## ZrTiSeTe3 (Pm), Al substituting for Ti, 1 in 4
LDA results
remark: doubtful: it includes the strain energy of another functional's geometry
substitution energy: 1.6 eV

## Mn-Fe-Al compound MnFe$_6$Al$_5$, (010)-oriented film, t$_{film}$ ≈ 12 Å, surface ∥ parent {110}_cubic, outermost Al → Ga
LDA results
net moment: 0.6 μB per atom